r2SCAN meta-GGA gives BiLa3O4Se3 (Amm2, no. 38) an electronic permittivity of 7.77, an ionic permittivity of 42.2, a refractive index of 2.79, a birefringence of 0.983, a reflectance below the gap of 0.223 and an electronic polarisability of 37.9 Å³ per formula unit.
r²SCAN+U gives O8P2ScV (C2/m, no. 12) (at a temperature of 300 K) a median free path (heat carriers) of 39 nm, a median speed (heat carriers) of 4.0 km/s and a median lifetime (heat carriers) of 8.5 ps.
r²SCAN+rVV10 gives rubidium magnesium iodide (Pnma, no. 62) an isochoric specific heat at 298 K of 0.249 J/(g K).
r2SCAN meta-GGA gives InNbO8Te2 (Pca21, no. 29) (at a temperature of 300 K) a frequency below which heat is carried in 100 nm grains (50%) of 66 cm-1 and a frequency below which heat is carried in 100 nm grains (90%) of 365 cm-1.